Simulation summary

- Dy2O3 (space group Ia-3), N on O's site: HSE06 PL FWHM (300 K, electron capture, initial charge 0) 0.63 eV
- ZnBe2Se3 (space group No. 9), native Be interstitial (Be(i)): r2SCAN with HSE06 band edges (remark: further charges may be stable) photoluminescence linewidth at 300 K for recombination of a valence-band hole with the defect in charge state +1 0.55 eV
- ordered ZnSe0.25S0.75 (space group No. 160), S vacancy (V(S)), site 3a at 0 0 0.56: r2SCAN with HSE06 band edges (remark: further charges may be stable) photoluminescence linewidth at 300 K for recombination of a valence-band hole with the defect in charge state +1 0.56 eV
- Ba3In2O6 (space group I4/mmm), Ba vacancy, site 4e at 0 0 0.18: r2SCAN with HSE06 band edges (remark: further charges may be stable) PL FWHM (300 K, electron capture, initial charge -1) 0.52 eV
- Cu2GaBS4 (space group No. 82), Cr atom occupying a Cu lattice site (Cr(Cu)), site 2a at 0 0 0: r2SCAN with HSE06 band edges PL FWHM (300 K, electron capture, initial charge +1) 0.23 eV
- MgHgCd2Se4 (space group I-42m), Fe on Mg's site: r2SCAN+rVV10 with HSE06 band edges photoluminescence linewidth at 300 K for recombination of a valence-band hole with the defect in charge state 0 0.26 eV
- Ag2Ti4O9 (space group No. 12), Ti vacancy (V(Ti)), site 4i at 0.3 0 0.61: r2SCAN with HSE06 band edges (remark: further charges may be stable) PL FWHM (300 K, electron capture, initial charge -3) 0.52 eV
- antifluorite Na2S (space group Fm-3m), Ni on Na's site: r2SCAN with HSE06 band edges photoluminescence linewidth at 300 K for recombination of a valence-band hole with the defect in charge state 0 0.50 eV
- BaHf(BO3)2 (space group No. 167), Hf-on-Ba antisite defect (Hf(Ba)): r2SCAN with HSE06 band edges photoluminescence linewidth at 300 K for recombination of a valence-band hole with the defect in charge state +1 0.76 eV
- ErMoO4F (space group P21/c), Zr on Er's site: r2SCAN with HSE06 band edges (remark: further charges may be stable) photoluminescence linewidth at 300 K for recombination of a valence-band hole with the defect in charge state 0 0.76 eV
- MgCdO2 (space group Cm), O vacancy, site 2a at 0.31 0 0.46: r2SCAN with HSE06 band edges (remark: further charges may be stable) photoluminescence linewidth at 300 K for recombination of a valence-band hole with the defect in charge state 0 0.46 eV
- MgZn4S5 (space group P3m1), Gd on Zn's site, site 1b at 1/3 2/3 0.1: r2SCAN with HSE06 band edges (remark: further charges may be stable) photoluminescence linewidth at 300 K for recombination of a valence-band hole with the defect in charge state 0 0.32 eV
- GaAlO3 (space group No. 155), Mg atom occupying a Ga lattice site (Mg(Ga)): DD-RSH-CAM (remark: further charges may be stable) PL FWHM (300 K, electron capture, initial charge 0) 0.85 eV
- La4Zr3O12 (space group No. 1), native Zr interstitial (Zr(i)): r2SCAN with HSE06 band edges photoluminescence linewidth at 300 K for recombination of a valence-band hole with the defect in charge state +3 0.58 eV
- Li2HfO3 (space group C2/c), interstitial Li: r2SCAN with HSE06 band edges (remark: further charges may be stable) photoluminescence linewidth at 300 K for recombination of a valence-band hole with the defect in charge state 0 0.75 eV
- ordered Mg0.25Zn0.75Se (space group No. 121), native Se interstitial (Se(i)): r2SCAN with HSE06 band edges PL FWHM (300 K, electron capture, initial charge +1) 0.31 eV